Calculated properties

When a bismuth atom occupying a tellurium lattice site (next to 2 Cd and 2 Hg) in Cd4HgS3Te2 (space group Cm) (1 out of 6) is calculated with DFT-HSE06 (remark: doubtful: it includes the strain energy of another functional's geometry), the energy of substitution is 1.9 eV.
When a freestanding sheet of Po3Bi2 (space group R-3m) (1 layer thick) is calculated with r²SCAN+D3(BJ), the cleavage energy Ecl is 0.4 J m-2.
We ran DFT-r2SCAN on Nb substituting for Ta in HfTaC2 (space group R-3m) (1 in 7) and found that its a-axis lattice constant is 3.208 Å, its c is 15.79 Å, its average distance from the impurity site to the 6 nearest atoms is 2.259 Å and its ΔV_atom/V_atom is 0.087 %.
We ran DFT-PBEsol on Hf4CoZn (space group P4/mmm) and found that its bulk modulus B0 is 131 GPa.
When a ruthenium atom occupying a titanium lattice site in L12 TiPt3 (space group Pm-3m) (1 out of 8) is calculated with DFT (LDA), the spin polarization around the Fermi energy is -8.63 %, the net spin magnetisation per cell is 3.384 Bohr magnetons and the maximum atom-resolved spin moment is 1.797 Bohr magnetons.
When ScAl3As4S16 (space group I-4) is calculated with DFT-HSE06, the electron band mass is 0.77 m_0.
We ran DFT-HSE06 on a freestanding sheet of AsP5 (remark: doubtful) and found that its electron affinity χ is 3.9 eV.
We ran DFT-PBEsol on BaSr8As6 (space group R-3) and found that its second-order elastic constant C13 is 29.06 GPa, its second-order elastic constant C33 is 30.95 GPa, its second-order elastic constant C44 is 28.48 GPa and its νH is 0.288.
We ran DFT (LDA) on an indium atom occupying a lead lattice site in Ti6Pb2O (space group P-3m1) (1 out of 6) and found that its density of states within about 0.4 eV of the Fermi energy is 1.073 states/eV per atom.
When an antimony atom occupying a tellurium lattice site (2-fold site) in Ga2Te3 (space group I4_1md) (1 out of 18) is calculated with DFT-HSE06, the a-axis lattice constant is 7.757 Å, the c is 11.99 Å, the average distance from the impurity site to the 2 nearest atoms is 2.642 Å and the ΔV_atom/V_atom is -0.073 %.
When In2MnZr2S6 (space group C2/m) is calculated with DFT-HSE06 (remark: not the ground state), the calculated band gap is 1.1 eV.
We ran DFT-r2SCAN on the NbSn2(101) surface (space group I4/mcm) (6.5 Å slab) (remark: doubtful: the cells may differ in a second way, such as a distortion that only some of them made, so their differences needn't come from the stated change) and found that its surface energy is 1.0 J m-2.
We ran MGGAC on the Ra2PdO3(001) surface (space group Immm) (13.5 Å slab) and found that its electron affinity χ is 1.6 eV.
When Zr2TaSe5Te (space group Cm) is calculated with rVV10, the V/N is 26 Å3/atom.
When the Y2Sc4Sn3O2(101) surface (space group I4/mmm) (4.3 Å slab) is calculated with DFT-HSE06, the calculated band gap is 0.0 eV.
When the (001) surface of Ag4Cu (space group Cmcm) (6.0 Å film) is calculated with SOGGA (remark: doubtful: it includes the strain energy of another functional's geometry), the surface energy is 1.3 J m-2.
We ran SevenNet-l3i5 (machine-learned potential) on BaMgGe (space group P213) and found that its GH is 15.47 GPa, its Hill-averaged Young's modulus is 39.88 GPa, its second-order elastic constant C11 is 48.48 GPa, its second-order elastic constant C12 is 22.95 GPa, its second-order elastic constant C44 is 17.60 GPa and its νH is 0.289.
We ran DFT-r2SCAN on a neutral zirconium-on-tin antisite in Zr6RuSn2 (space group P-62m) (27 atoms per supercell) and found that its density of states within about 0.4 eV of the Fermi energy is 0.979 states/eV per atom.
We ran r²SCAN+SOC on a neutral tungsten monovacancy (site 1 of 2) in Zr3W3N4 (space group C2) (30 atoms per supercell) and found that its density of states within about 0.4 eV of the Fermi energy is 0.354 states/eV per atom.
When ZrP2S6 (space group P4_2/m) is calculated with DFT-HSE06, the calculated largest gap near EF is 2.532 eV and the calculated ε(lowest unoccupied) − ε(highest occupied) is 2.532 eV.
We ran r²SCAN+rVV10 on the FePt3Ni4(010) surface (space group Immm) (3.7 Å slab) and found that its magnetic moment per atom is 1.1 Bohr magnetons per atom.
When Mg2ZnO3 (space group Cmmm) is calculated with GW (G₀W₀@PBE), the calculated minimum vertical band gap is 5.160 eV.
We ran optB88-vdW on the Y2IrIn(110) surface (space group P4/mmm) (12.1 Å slab) (remark: doubtful: it includes the strain energy of another functional's geometry) and found that its surface energy is 1.2 J m-2.
We ran MACE-MPA-0 (machine-learned potential) on a neutral carbon monovacancy (site 3 of 4) in Ti5V3C4 (space group Cm) (36 atoms per supercell, pure elements as reference) and found that its defect formation enthalpy ΔHf is 2.4 eV.
We ran WC on BaSrSn2F12 (space group R-3m) (remark: doubtful) and found that its mh* (harmonic average over directions) is 3.284 m_0.
We ran N12 on a tellurium atom occupying a selenium lattice site (next to 1 Ca and 5 La) in CaLa4Se5 (space group I4/m) (1 out of 15) and found that its density of states within about 0.4 eV of the Fermi energy is 0.850 states/eV per atom.
We ran DFT-PBEsol on a (001)-cut slab of DyTiGe (roughly 8 Å in thickness, outermost Dy sites occupied by Er) and found that its magnetic moment per atom is 0.9 Bohr magnetons per atom.
When a phosphorus atom occupying a sulfur lattice site (4-fold site) in BaCe2ZnS5 (space group I4/mcm) (1 out of 20) is calculated with MACE-MPA-0 (machine-learned potential), the energy of substitution is 1.8 eV.
When a neutral Ga-on-Mg antisite in Ba2Mg2Ga (space group C2/c) (40-atom cell, from the pure elements) is calculated with SevenNet-l3i5 (machine-learned potential) (remark: doubtful: it relaxed to a cell whose proportions differ from the given one's by over 8%), the defect formation enthalpy ΔHf is -0.6 eV.
We ran DFT-r2SCAN on a phosphorus atom occupying a carbon lattice site (site 2 of 8) in Ta5Ti3C8 (space group R3m) (dopant: P, 4.17%) and found that its density of states within about 0.4 eV of the Fermi energy is 0.286 states/eV per atom.
When the NaAgN2O4(010) surface (space group Fdd2) (8.3 Å slab) is calculated with DFT-r2SCAN, the ionization potential is 6.4 eV.
We ran v2-sregTM on CaAuIn (space group Pnma) and found that its density of states within about 0.4 eV of the Fermi energy is 0.452 states/eV per atom.